DFT results

V_C near SiO2/4H-SiC on the polar (0001) and (000-1) faces, within the 4H-SiC layer, 6.4 Å from its Si-polar (0001) face adjoining SiO2 at interface 1, site bonded to 4 Si
functional: HSE
remark: one site in one model; this method missed its lab check
thermodynamic charge-state transition energy (-1/-2) measured from the valence band top of 4H-SiC: 2.76 eV
ε(-1/-2) relative to the conduction band minimum of 4H-SiC, measured downward: 0.38 eV
ε(-1/-2) − E_VBM, a-SiO2: 4.84 eV
trap depth below the conduction band of amorphous SiO2, -1/-2 transition: 2.63 eV